DFT results

| Compound | Symmetry | Case | observed | Theory | Remark | Result |
|---|---|---|---|---|---|---|
| (0001)-oriented β-Si3N4 covered by NH2 and NH species at respective areal densities of 6.0 and 6.0 per nm² | - | etch step (*N)ZrF3 + HF(g) → *NH + ZrF4(g) (HF breaking the last Zr-N back bond; once the site has reacted with 2 HF; Zr in place of the reacting Si atom; the site also has a dative bond to *NH2), 1.50 nm² slab model | - | r2SCAN+rVV10 | this method missed its lab check on barriers; a lower adsorbed state, with the proton already passed, may exist | activation barrier (from the adsorbed state) 0.95 eV |
| Mo2N | I41/amd | Co migration by the interstitial mechanism | - | optB86b-vdW on r2SCAN geometries | not checked against measurements; the host's order may not be its lowest; the perfect host can distort, which makes this less sure; a lower, rearranged form of the interstitial may be missing | migration barrier (in all three dimensions) 1.80 eV; solution energy at the highest saddle (against bulk Co) 4.17 eV |
| one Ir atom on suspended single-layer 1H-MoS2 with one O substituting for S on the upper side | - | where the adatom comes to rest after approaching the upper face | - | r2SCAN+rVV10 | - | Bader charge of Ir 0.15 e; Hirshfeld moment of Ir 0.54 μB; net spin moment 1 μB; shortest Ir-S distance 2.13 Å; shortest Ir-Mo distance 2.73 Å |
| the aqueous equilibrium [Zr(OH)4(H2O)2] + HF ⇌ [ZrF(OH)3(H2O)2] + H2O | - | - | - | r2SCAN-D4/SMD//B3LYP-D4 with 12 explicit outer waters | not checked against measurements, and ωB97M-V/SMD's mean absolute error on binding constants is 1.8 log units | log10 of the equilibrium constant at 25 °C 5.0 |
| (0001)-oriented α-Al2O3 with a hydroxylated surface (15.3 bridging OH sites/nm²) | - | band of the bend of OH bonded to two Al (the highest in wavenumber of 3 such; 6 modes per cell) at the reacting site before the step O-H* + HfCl4 → O-HfCl3* + HCl, A_cell = 1.4 nm² | - | DFT (PBEsol) | not checked against measurements; rough, from few k-points | infrared intensity (per cell, summed over both in-plane directions) 990 km/mol |
| InGaZnO4 (amorphous, quench rate = 3 K/ps) | - | Ga atom (with a share of the trapped electrons; neighbours O at 1.88, 1.90, 1.98 and 2.01 Å; nearest metal In at 2.62 Å; 4.37 Å from the defect) at interstitial H (charge -1; as a hydroxyl; nearest metals Ga at 2.2 Å, In at 2.5 Å, Zn at 2.6 Å, Ga at 2.7 Å and Ga at 2.8 Å) | - | r2SCAN ΔSCF | not checked against measurements; a learned potential made the glass; it may ionize in a larger cell; metals trap two of the electrons, and in HSE06 such forms are almost never as stable as charge +1; includes a lasting rearrangement of the glass; without the cell's charged background, about 0.2 eV higher per unit of positive charge | core-level Ga 2p binding-energy shift (relative to its element's mean in the defect-free film) -0.21 eV |
| gas-phase dissociative ionization e⁻ + Ru(Me-amd)2(CO)2 → Ru(Me-amd)(CO)2 + Me-amd⁺ (rearranged) + 2 e⁻ | - | Me-amd: N,N'-dimethylacetamidinato | - | ωB97M-V//ωB97X-D3(BJ) | not checked against measurements | thermochemical threshold energy at 0 K 11.26 eV |
| gaseous GeMe2I2 | - | name: diiododimethylgermane | - | ωB97M-V//ωB97X-D3(BJ) | not checked against measurements | vertical ionization energy 9.12 eV; adiabatic ionization energy (the cation is rearranged) 8.72 eV; adiabatic electron affinity 1.28 eV |
| H–Hf pair (neutral atoms, isolated) | - | lowest state found, referenced to the free atoms | - | scalar-relativistic PBE0 | not checked against measurements; lacks spin-orbit coupling, which matters here | interaction energy (0.45 Å apart) 171.4 eV; interaction energy (0.5 Å apart) 126.4 eV; interaction energy (0.6 Å apart) 71.31 eV; interaction energy (0.7 Å apart) 41.72 eV; interaction energy (0.8 Å apart) 25.03 eV; interaction energy (0.9 Å apart) 15.05 eV |
| isolated K atom dissolved in a-SiO2 (OH:Si = 1:6) | - | charge q = +1, EF − E_VBM = Eg/2, mean of the per-cell minimum-energy sites | - | DFT (r2SCAN) | not checked against measurements; the glass is a bond-switching model | solution energy (against bulk K) -2.73 eV; solution energy (against a free K atom) -3.57 eV |
| the gas-phase dissociation SiH(OEt) → SiH + OEt | - | - | - | r2SCAN-D4//ωB97X-D3(BJ) | not checked against measurements; a structure keeps a stray imaginary mode | bond dissociation energy at 0 K 4.39 eV |
| Al_5 on single-layer MoS2 | - | most stable configuration found, no reaction with the surface | - | rev-vdW-DF2 | the same calculation in r2SCAN+rVV10 missed its lab check; a larger cell may hold a lower, longer shape | binding energy per atom against isolated adatoms (positive if bound) 0.58 eV; energy to detach one atom as an isolated adatom 0.65 eV; energy per atom relative to the bulk metal 1.24 eV; binding energy per atom against free atoms (positive if bound) 2.10 eV; energy to split into adsorbed clusters of 3 and 2 atoms 1.64 eV |
| ZrAl3(103) | I4/mmm, tetragonal | outer planes as cut: Al/Al/Zr/Al at depths of 0.0/0.4/0.8/1.2 Å, axes: 4.0 × 4.0 × 17.3 Å | ZrAl3 (phase not stated): work function = 3.31 eV (1400 K, approximate) | RPBE//rev-vdW-DF2 | not checked against measurements | work function 3.6 eV |
| Al_5 cluster on H-terminated 4H-SiC(0001) (one H per top-layer Si atom) | - | most stable configuration found, no reaction with the surface | - | DFT (PBEsol) | the same calculation in r2SCAN+rVV10 missed its lab check; a larger cell may hold a lower, longer shape; rests on an intact structure that is metastable against reacting with the surface | binding energy per atom against isolated adatoms (positive if bound) 1.49 eV; energy to detach one atom as an isolated adatom 2.04 eV; energy per atom relative to the bulk metal 1.75 eV; binding energy per atom against free atoms (positive if bound) 2.05 eV; energy to split into adsorbed clusters of 3 and 2 atoms 3.24 eV |
| Si-doped 180° (100) domain wall (Si on the Zr site) in the polar orthorhombic Pca2_1 phase of ZrO2 | - | defect of charge 0 at (0, 0, 0) in paraelectric parent coordinates, one per 51 Å² of wall, tetragonal pattern unreversed, polar layers unshifted | - | r2SCAN on r2SCAN+rVV10 geometries | not checked against measurements; the defect partly reverses its neighbours; the two domains differ here, though by symmetry they shouldn't; the wall slides freely from some places; the fixed cell favours places midway through a step | binding energy to the wall (positive if they attract) 0.320 eV |
| rhombohedral LaAlO3 | R-3c, rhombohedral | interstitial H atom, charge +1, atom: O with 1 H at 0.98 Å, 2 Al at 1.97 to 2.07 Å and 4 La at 2.56 to 3.01 Å, 1.0 Å from the defect | - | DFT (r2SCAN) | - | Bader charge of O (ground state) -1.48 e; change in the Bader charge of O (from the perfect crystal) 0.07 e |
| RhSi | Pnma | W on Rh's site | - | RPBE | not checked against measurements | formation energy relative to that of W's most stable site (extreme Rh-rich limit, where a native defect costs no energy) 2.17 eV; formation energy relative to that of W's most stable site (extreme Si-rich limit, where a native defect costs no energy) 0.00 eV; formation energy relative to that of W's most stable site (chemical potentials midway between their two extremes) 0.00 eV |
| hydrogenated amorphous silicon carbide (a-SiC:H, 42 at.% H, Si40C44H60 cell) | - | reaction Si-Si + H2O → Si-OH + H-Si of one molecule with one Si-Si bond, at one 2.31 Å bond picked as typical, with the attacked Si bonded to 1 H, 2 C and 1 Si, and the leaving Si to 2 C and 2 Si at angles of 103°, 113° and 114° to the bond, in the product | - | r2SCAN+rVV10 | the glass is a bond-switching model | distance from the attacked Si to the leaving Si 3.30 Å; distance from the attacked Si to the molecule's O 1.65 Å; distance from the molecule's O to the transferred H 2.47 Å; distance from the leaving Si to the transferred H 1.46 Å |
| excess hydrogen atom in a-Pd78Cu6Si16 | - | averaged over cells, excluding ZPE | - | DFT (r2SCAN) | this method missed its lab check on diffusion barriers; a lowest site has an imaginary mode, so a lower one may exist; for H in metallic glasses such barriers are mostly above the measured ones; a learned potential made the glass | activation energy of diffusion 0.30 eV |
| initially clean Ni(100) after adsorption of 1.0 N atoms per nm² | - | reaction N(g) → N(surface), A = 0.96 nm² per surface cell | - | r2SCAN+rVV10 | this method missed its lab check; its electronic state is in doubt | mean reaction energy (from zero up to this coverage) -5.98 eV |
| vapor-phase oxidative addition (OA) step RuCl2(CO)2 + HCl → RuHCl3(CO)2 | - | - | - | transition-state theory with Eckart tunneling on CCSD(T)//ωB97X-D3(BJ) | the same calculation in ωB97M-V missed its lab check on rates; may be far slower at low pressure; its basis overbinds saddles with such heavy atoms, so the barrier is probably too low | log10 of the rate constant in cm³ molecule⁻¹ s⁻¹ (100 °C, high-pressure limit) -21.7; log10 of the rate constant in cm³ molecule⁻¹ s⁻¹ (200 °C, high-pressure limit) -19.9; log10 of the rate constant in cm³ molecule⁻¹ s⁻¹ (300 °C, high-pressure limit) -18.6; log10 of the rate constant in cm³ molecule⁻¹ s⁻¹ (400 °C, high-pressure limit) -17.7 |
| amorphous 4:1:1 indium-gallium-zinc oxide | - | O atom (bonded to 1 In and 2 Ga at 1.87 to 2.05 Å), non-defective cell, melt-quench realization 3 | - | r2SCAN with semicore states | such values missed their lab check; a learned potential made the glass | quadrupole coupling C_Q of ¹⁷O 4.69 MHz |
| CH3CH(CH3)CH3 adsorbed on HfN(100) exposing both Hf and N atoms | - | - | - | r2SCAN+rVV10//rev-vdW-DF2 | the same calculation in rev-vdW-DF2 missed its lab check; the program warned about an electronic state | adsorption energy (negative if bound) -0.59 eV; formation energy (against CH4(g) and H2(g)) 1.56 eV |
| Ti-doped monoclinic ZrO2 (P21/c) with 6.25% of cation sites substituted | - | relaxed lattice parameters and positions (zero stress), one Zr30Ti2O64 SQS, no configurational averaging | - | r2SCAN+rVV10 | not checked against measurements | energy relative to the polar Pca21 phase -37.0 meV per formula unit |
| amorphous SiO2 with 4.1 × 10¹⁴ Si-CH3 groups/cm² | - | etch step (*O)3Si(CH3) + HF(g) + H2O(g) → (*O)3SiF + CH4(g) + H2O(g) (HF replacing CH3, with H2O as the proton's relay), initial coordination shell of the reacting Si: 3 O at 1.61, 1.64 and 1.66 Å plus 1 C at 1.84 Å, scissile bond 1.84 Å, supercell area 1.45 nm² | - | RPBE//r2SCAN+rVV10 | not checked against measurements; one patch of a glass that a learned potential made; one site of one small amorphous model | co-adsorption energy of both molecules before reaction (negative if bound) 0.02 eV |
| Cl-terminated Si(001)-(2×1) | - | reaction AsH3(g) + Cl* → AsH2* + HCl(g) (exchange with a surface group; the two bonds swap partners) at a surface Ge atom next to Ge, lateral cell area of 2.36 nm² | - | RPBE//r2SCAN+rVV10 | not checked against measurements | activation barrier (from the adsorbed state) 1.57 eV; transition-state energy (relative to the separated reactants) 1.64 eV; reverse barrier (from the adsorbed products) 0.57 eV |
| CF4 on hydroxylated anatase TiO2(001) with 4.7 terminal OH per nm² | - | associative (non-dissociative) adsorption at 0.78 nm⁻² | - | r2SCAN+rVV10 | the real surface's reconstruction is left out | net Bader charge on the adsorbate -0.02 e; vacuum level shift on adsorption -0.06 eV |
| an O vacancy in a stack of monoclinic ZrO2(010) between TiN(001) electrodes with 5.5 more O per nm² | - | 9.3 Å from the electrode's outer plane at interface 1, in the monoclinic ZrO2, at a site bonded to 3 Zr, 9.2×10¹³ per cm² | - | DFT (r2SCAN) | one site in one model; a lone defect's would differ; not checked against measurements | formation energy at the electrode's Fermi level (against O2 molecules) 6.01 eV; scavenging energy to move this site's O into the electrode (negative if favourable) (on an inner site of the electrode's N, which is pushed towards the interface or into it) 5.15 eV; scavenging energy to move this site's O into the electrode (negative if favourable) (in a vacancy of N that the electrode already has) 1.16 eV; energy to move this site's O to the nearer interface (negative if favourable) 4.09 eV |
| CO2_ads → CO_ads + O_ads on silicon-terminated tetragonal MoSi2(112) | - | - | - | r2SCAN+rVV10//rev-vdW-DF2 | the same calculation in rev-vdW-DF2 missed its lab check | activation barrier from the adsorbed reactant 0.70 eV; energy of the transition state relative to the gas-phase reactant -0.22 eV |
| C5H4Et adsorbed on Ir(211) | - | lateral cell area: 1.82 nm² | - | RPBE//rev-vdW-DF2 | not checked against measurements; a forced packing, past saturation | mean formation energy per adsorbate (3.8 per nm², against CH4(g) and H2(g)) 8.26 eV; mean formation energy per adsorbate (4.4 per nm², against CH4(g) and H2(g)) 8.63 eV |
| Ti-alloyed polar Pca2₁ HfO2 with Ti on 9.38% of cation sites | - | relaxed lattice parameters and positions (zero stress), one Hf29Ti3O64 SQS, no configurational averaging | - | DFT-LDA | not checked against measurements | lattice constant a 5.166 Å; lattice constant b 4.947 Å; lattice constant c 4.976 Å |
| unimolecular decomposition of CH3CF3(g) to CH3CF2(g) and F(g) | - | parent molecule: 1,1,1-trifluoroethane | - | ωB97M-V//ωB97X-D3(BJ) | not checked against measurements | bond dissociation energy at 0 K 5.47 eV |